Simulation summary

RPBE predicts that ordered In0.75Ga0.25N (P3m1, trigonal) has a calculated band gap E_g of 0.0 eV.
r²SCAN+D3(BJ) gives ordered SnBr0.5I1.5 (P3m1, trigonal) a calculated band gap E_g of 2.0 eV.